DFT (r2SCAN) gives Hf5AgSn3 (P63/mcm) a N(EF) with SOC of 0.63 per eV per atom.
DFT (r2SCAN) gives LaAu2Zn3 (P6/mmm) a N(EF) with SOC of 0.55 per eV per atom.
DFT (r2SCAN) predicts that tetragonal Sr2MnRh3Sb4 (P-4m2, no. 115) has a largest sphere-integrated spin magnetisation of 4.02 μB.
r²SCAN+rVV10 predicts that triclinic K2Bi2SeS3 (P1, no. 1) has an electron effective mass m* of 0.34 m0.
r²SCAN+rVV10 gives trigonal La6Co2Pd (P-31m, no. 162) a real part ε1 of the complex permittivity for 633 nm light of -2.0 and an imaginary permittivity ε″ at 633 nm of 15.
DFT (r2SCAN) gives tetragonal YPdSn2 (P4/nmm, no. 129) an interband ε2 at 0.5 eV of 64, an interband ε2 at 0.75 eV of 61, an interband ε2 at 1 eV of 59, an interband ε2 at 1.25 eV of 43, an interband ε2 at 1.5 eV of 23 and an interband ε2 at 2 eV of 11.
r²SCAN+U predicts that delafossite CuCoO2 (R-3m) has a density of 6.54 g/cc.
r²SCAN+rVV10 gives monoclinic MnFeSe4 (P2/m, no. 10) a ⟨V_Bader⟩(Mn) of 10.2 Å3, a ⟨V_Bader⟩(Fe) of 10.2 Å3 and a ⟨V_Bader⟩(Se) of 25.1 Å3.
r²SCAN+U predicts that tetragonal GeMoO4 (I4_1md, no. 109) has a site-averaged Mo spin moment (incl. induced contributions) of 2 μB.
DFT (r2SCAN) gives Ti3CoNi2 (P-3m1) a density of 6.59 g/cc.
r²SCAN shifted to the HSE06 gap predicts that SrHgAs2O7 (P-1) has a long-wavelength limit of the optical refractive index n∞ of 1.85, an electronic contribution to the dielectric constant of 3.43, an index of refraction n for 589 nm light of 1.89, a zero-frequency electronic birefringence Δn(0) of 0.036, an optical anisotropy Δn (589 nm) of 0.039 and an Abbe number Vd of 32.
r²SCAN+rVV10 gives rhombohedral NaLaTeS (R-3m, no. 166) an absolute value of the nuclear quadrupole coupling constant of lanthanum of 9.08 MHz, a highest La NQR frequency of 1.95 MHz, a Vzz at the Te nucleus of 1.98 ×10²¹ V/m², a quadrupole asymmetry parameter for tellurium of 0.00, a Vzz at the S nucleus of -0.72 ×10²¹ V/m² and a quadrupole asymmetry parameter for sulfur of 0.00.
DFT (r2SCAN) predicts that cubic VMoCr2 (Fm-3m, no. 225) has a bare conduction-electron plasma energy Ep of 5.70 eV, a lowest volume plasmon energy Ep of 10.79 eV, an αs (opaque sample) of 40 %, a luminous transmittance T_lum for a 10 nm thin film of 10 % and a mean imaginary part of the interband dielectric function from 800 to 2500 nm of 24.
r²SCAN + spin-orbit coupling predicts that monoclinic Ag7TaS6 (Cm, no. 8) has a spin-orbit-induced spin splitting in the valence band of 23 meV, an α (VB spin splitting) of 0.14 eV Å, a spin splitting of the conduction band of 0.00 meV and a spin-splitting coefficient α for conduction electrons of 0.06 eV Å.
DFT (r2SCAN) predicts that tetragonal Y2CoPt3Al4 (P-4m2, no. 115) has an Y 4d electron count per atom (filled states) of 1.9, a centre of gravity of the occupied Y 4d states with respect to the Fermi energy of -2.58 eV, a Co 3d electron count per atom (filled states) of 7.9, a centre of gravity of the occupied Co 3d states with respect to the Fermi energy of -1.69 eV, a Pt 5d electron count per atom (filled states) of 9.1 and a centre of gravity of the occupied Pt 5d states with respect to the Fermi energy of -4.07 eV.
DFT (r2SCAN) gives orthorhombic nickel monoboride (Cmcm, no. 63) an optical reflectivity R at 450 nm of 51 %, an optical reflectivity R at 550 nm of 52 %, an optical reflectivity R at 633 nm of 50 % and an optical reflectivity R at 650 nm of 49 %.